Simulation summary

compound  case  method  remark  result
amorphous SiO2 with 4.1 OH per nm²  reaction O-H* + SiMe2(tBu)(NMe2) → O-SiMe2(tBu)* + HNMe2 (SiMe2(tBu)(NMe2) = (tert-butyl)(dimethylamino)dimethylsilane), 1.45 nm² cell  rev-vdW-DF2//r2SCAN+rVV10  r2SCAN+rVV10 missed its lab check on barriers; a lower path may exist; one patch of a glass that a learned potential made; the slab has a lower form  activation energy from the adsorbed state 0.72 eV; transition-state energy relative to the separated reactants -0.29 eV
silicon (100)-(2×1) with a single chlorine on each dimer atom  etch step (*Si)2(*SiCl)SiCl + HCl(g) → (*Si)(*SiCl)SiCl2 + *SiH (HCl breaking the Si-Si back bond), cell area 1.18 nm²  rev-vdW-DF2//r2SCAN+rVV10  r2SCAN+rVV10 missed its lab check on barriers  activation barrier relative to the adsorbed state 1.53 eV; transition-state energy relative to the separated reactants 1.39 eV; reverse activation barrier, Ea,rev 1.23 eV; maximum energy climb along the reaction path, from any state to a later one 1.53 eV